* molybdenum hemicarbide (Mo<sub>2</sub>C) (P-3m1, #164), on the lattice of Ta2C: r²SCAN mean NN distance 2.155 Å, average distance from the Mo site to its 3 nearest neighbors 2.155 Å
* LaIn<sub>2</sub>BiTe<sub>4</sub> (P2/m, #10), +3.6% biaxial strain in the (001) plane, other dimensions held: r²SCAN mean NN distance 3.309 Å, minimum first-shell distance around Te 3.240 Å, largest Te–ligand distance in the first coordination shell 3.524 Å